DFT results

crystal & case & theory & remark & magnitude of the difference between its faces' vacuum levels [eV] \\
\hline
slab model of the monoclinic ZrO₂ (011) surface (P21/c, free-standing, 8 cation layers) & 38 Å² surface cell, 1 HF added to each of the top and bottom faces & r2SCAN on r2SCAN+rVV10 geometries & not checked against measurements; sensitive to the arrangement of H & 0.00 \\
a free-standing (101) film of 5 cation layers cut from tetragonal (P42/nmc) Hf0.5Zr0.5O2 & indexed on a 3.6 × 3.6 × 5.2 Å cell, Hf and Zr in alternate planes, with 4 HF taken up on each face per 45 Å² cell & r2SCAN on r2SCAN+rVV10 geometries & not checked against measurements; it may have no barrier to the lower form; sensitive to the arrangement of H; only metastable & 0.03 \\